At the DFT (r2SCAN) level, substitutional Si (SiTi) in α-titanium (remark: the same calculation in PBEsol missed its lab check) shows a relaxation volume of -7.2 Å^3, a biaxial strain coefficient of the formation energy, (001) plane, tensile strain positive of 65 meV/% and a formation energy change per unit tensile strain under [100] uniaxial stress of 20 meV/%.
According to PBE0-D3(BJ)//ωB97X-D3(BJ), the gas-phase dissociative ionization e⁻ + SiMe(NCO) → Si(NCO) + CH3⁺ + 2 e⁻ (remark: not checked against measurements) has a thermodynamic threshold energy at 0 K of 13.01 eV.
At the r²SCAN+rVV10 level, wurtzite ZnO ((0001) film at +3% biaxial strain) (remark: not checked against measurements) shows a static dielectric tensor component ε11 = ε22 at constant strain (3 ∥ c) of 9.34 and a κ33 (static, fixed strain) of 10.43.
According to hybrid DFT (HSE06), near-interfacial nitrogen vacancy in the Si4O5N2/Si(001) system (4.1 Å deep in the a-Si4O5N2 layer measured from interface 1, bonded to 3 Si) (remark: one site in one model; the defect moves or rebonds away from this site) has a net magnetic moment (spin only) in charge state +1 of 0.00 μB and a shortest Si–Si internuclear distance across the vacancy with defect charge q = +1 of 2.88 angstrom.
At the rev-vdW-DF2//r²SCAN+rVV10 level, the etch step (*Si)SiCl3 + *Ge-Cl → *Si-*Ge + SiCl4(g) (SiCl4 leaving, with a neighbour's Cl; once the site has reacted with 2 Cl2) on Si0.5Ge0.5(100)-(2×1), with one Cl on each dimer atom (1.22 nm² cell) (remark: r2SCAN+rVV10 missed its lab check on barriers; includes the strain of a crowded layer; one random arrangement of the alloy) shows an energy barrier of 0.41 eV.
At the ωB97M-V//ωB97X-D3(BJ) level, the gas-phase dissociation V(O)Me⁺ → VMe⁺ + O (remark: not checked against measurements; unsure, as CCSD(T) disagrees; a structure keeps a stray imaginary mode) shows an energy of dissociation at 0 K of 5.11 eV.
According to scalar-relativistic Hartree-Fock, a neutral He atom interacting with a neutral N atom in vacuum (zero of energy at infinitely separated atoms, lowest electronic state obtained) (remark: not checked against measurements) has an interatomic potential at 0.6 Å of 23.09 eV, an interatomic potential at 0.7 Å of 13.73 eV, an interatomic potential at 0.8 Å of 9.277 eV, an interatomic potential at 0.9 Å of 7.135 eV, an interatomic potential at 1 Å of 6.035 eV and an interatomic potential at 1.1 Å of 5.387 eV.
At the scalar-relativistic CCSD(T) level, a neutral Kr atom interacting with a neutral Hf atom in vacuum (spin-polarized (unrestricted), lowest state found) (remark: unlike r2SCAN's) shows a net number of unpaired electrons at 1.1 Å of 0.00, a net number of unpaired electrons at 1.2 Å of 2, a net number of unpaired electrons at 1.3 Å of 2, a net number of unpaired electrons at 1.4 Å of 2, a net number of unpaired electrons at 1.5 Å of 2 and a net number of unpaired electrons at 1.6 Å of 2.